{"compound": "monoclinic VCrF7", "space_group": "C2", "method": "r2SCAN+U+rVV10", "crystallographic density D_x [g/cm3]": 3.76, "formation energy ΔE_cp relative to the most competing phases [meV per atom]": 7}
{"compound": "cubic double perovskite MoYBa2O6", "method": "r2SCAN meta-GGA", "crystallographic density D_x [g/cm3]": 6.23, "formation energy ΔE_cp relative to the most competing phases [meV per atom]": -19, "cohesion energy [eV/atom]": 6.16}
{"compound": "orthorhombic Mo2SnO6", "space_group": "Pbcn", "method": "r2SCAN+U+rVV10", "V/N [Å³ per atom]": 12}
{"compound": "TaO2(NO3)", "space_group": "Cmcm", "method": "r2SCAN+rVV10", "heat of formation [eV/atom]": -1.6}
{"compound": "monoclinic TiCuO3", "space_group": "Cc", "method": "r2SCAN+U", "remark": "not an altermagnet", "current spin polarization along the optimal direction [%]": 0.00, "maximum altermagnetic spin splitting [eV]": 0.00, "mean altermagnetic spin-splitting energy ⟨ΔE⟩ [eV]": 0.000}
{"compound": "triclinic GaCu5O4", "space_group": "P1", "method": "r2SCAN meta-GGA", "crystallographic density D_x [g/cm3]": 6.82, "formation energy ΔE_cp relative to the most competing phases [meV per atom]": 36, "cohesion energy [eV/atom]": 4.24, "density of states at the Fermi energy [per eV per atom]": 0.08}
{"compound": "V2AlAs3", "space_group": "Amm2", "method": "r2SCAN+rVV10", "heat of formation [eV/atom]": -0.5}
{"compound": "tetragonal V2TiC", "space_group": "P4/nmm", "system": "(111) surface plane", "method": "r2SCAN meta-GGA", "work function φ [eV]": 3.9}